Compound	Case	Functional	Remark	Enthalpy at 298 K relative to the separated reactants [kJ/mol]
product-side complex on the gas-phase abstraction pathway from Pt(CH$_{3}$)$_{2}$(CO)$_{2}$ + O to Pt(CH$_{2}$)(CH$_{3}$)(CO)$_{2}$ + OH	triplet	PBE0-D3(BJ)//ωB97X-D3(BJ)	not checked against measurements	-62.3
reactant complex of the gas-phase protolysis Ta((CH3)3CN)(N(CH3)2)3 + CH3CH(CH3)OH → Ta(CH3CH(CH3)O)((CH3)3CN)(N(CH3)2)2 + HN(CH3)2	singlet	r²SCAN-D4//ωB97X-D3(BJ)	not checked against measurements	-32.5
YCl$_{3}$···HCOOH precursor complex on the gas-phase protolysis pathway to Y(HCOO)Cl$_{2}$ + HCl	singlet	PW6B95-D3(BJ)//ωB97X-D3(BJ)	not checked against measurements	-144.8
Si(OCH$_{3}$)$_{3}$(OH)···H$_{2}$O precursor complex on the gas-phase protolysis pathway to Si(OCH$_{3}$)$_{2}$(OH)$_{2}$ + CH$_{3}$OH	singlet	r²SCAN-D4//ωB97X-D3(BJ)	not checked against measurements	-33.1